Computed values

[r2SCAN] URu2Al10 [Cmcm, #63]: U-6d N(EF) per eV per U atom = 0.32, U-5f N(EF) per eV per U atom = 1.58, Ru-4d N(EF) per eV per Ru atom = 0.31, Al-3p N(EF) per eV per Al atom = 0.16
[r2SCAN+rVV10] EuAgSb [P6_3/mmc, #194]: Eu-5d N(EF) per eV per Eu atom = 0.12, Eu-4f N(EF) per eV per Eu atom = 0.26, Ag-4d N(EF) per eV per Ag atom = 0.012, Sb-5s N(EF) per eV per Sb atom = 0.005, Sb-5p N(EF) per eV per Sb atom = 0.053
[r2SCAN] YMn2Ga5 [I4/mmm, #139]: Y-4d N(EF) per eV per Y atom = 0.32, Mn-3d N(EF) per eV per Mn atom = 0.38, Ga-4s N(EF) per eV per Ga atom = 0.031, Ga-4p N(EF) per eV per Ga atom = 0.17
[r2SCAN] SrCuAuGe2 [I-4m2, #119]: Sr-4d N(EF) per eV per Sr atom = 0.27, Cu-3d N(EF) per eV per Cu atom = 0.13, Au-5d N(EF) per eV per Au atom = 0.11, Ge-4s N(EF) per eV per Ge atom = 0.041, Ge-4p N(EF) per eV per Ge atom = 0.37
[r2SCAN+rVV10] AuSiTe [C2/m, #12]: Au-5d N(EF) per eV per Au atom = 0.10, Si-3p N(EF) per eV per Si atom = 0.28, Te-5s N(EF) per eV per Te atom = 0.015, Te-5p N(EF) per eV per Te atom = 0.29
[r2SCAN] Hf2ZrP [Cmcm]: Hf-5d N(EF) per eV per Hf atom = 0.73, Zr-4d N(EF) per eV per Zr atom = 0.70, P-3p N(EF) per eV per P atom = 0.053
[r2SCAN] Hf5N4 [I4/m, #87]: Hf-5d N(EF) per eV per Hf atom = 0.63, N-2p N(EF) per eV per N atom = 0.12
[r2SCAN] Hf2NbZn3 [P4/mmm, #123]: Hf-5d N(EF) per eV per Hf atom = 0.49, Nb-4d N(EF) per eV per Nb atom = 0.55, Zn-3d N(EF) per eV per Zn atom = 0.007
[r2SCAN] Ni2SnAs [Pmmn, #59]: Ni-3d N(EF) per eV per Ni atom = 0.75, Sn-5s N(EF) per eV per Sn atom = 0.063, Sn-5p N(EF) per eV per Sn atom = 0.33, As-4s N(EF) per eV per As atom = 0.062, As-4p N(EF) per eV per As atom = 0.43
[r2SCAN] MgPd3 [Pmmn]: Pd-4d N(EF) per eV per Pd atom = 0.62
[r2SCAN] Sr2PdAuP2 [P-6m2, #187]: Sr-4d N(EF) per eV per Sr atom = 0.088, Pd-4d N(EF) per eV per Pd atom = 0.22, Au-5d N(EF) per eV per Au atom = 0.073, P-3p N(EF) per eV per P atom = 0.25
[r2SCAN] LaMgNi8B2 [P6/mmm, #191]: La-5d N(EF) per eV per La atom = 0.15, La-4f N(EF) per eV per La atom = 0.033, Ni-3d N(EF) per eV per Ni atom = 0.28, B-2p N(EF) per eV per B atom = 0.11
[r2SCAN] Ca2PdAu6 [P-3m1, #164]: Ca-3d N(EF) per eV per Ca atom = 0.21, Pd-4d N(EF) per eV per Pd atom = 0.22, Au-5d N(EF) per eV per Au atom = 0.059
[r2SCAN] Sr2Pt3AgZn4 [P-4m2, #115]: Sr-4d N(EF) per eV per Sr atom = 0.39, Pt-5d N(EF) per eV per Pt atom = 0.18, Ag-4d N(EF) per eV per Ag atom = 0.043, Zn-3d N(EF) per eV per Zn atom = 0.008
[r2SCAN] Tb2B2C3 [Cmmm]: Tb-5d N(EF) per eV per Tb atom = 0.30, B-2p N(EF) per eV per B atom = 0.049, C-2p N(EF) per eV per C atom = 0.065
[r2SCAN] Y4GaSbN [Cmcm]: Y-4d N(EF) per eV per Y atom = 0.84, Ga-4s N(EF) per eV per Ga atom = 0.013, Ga-4p N(EF) per eV per Ga atom = 0.26, Sb-5s N(EF) per eV per Sb atom = 0.009, Sb-5p N(EF) per eV per Sb atom = 0.075, N-2p N(EF) per eV per N atom = 0.067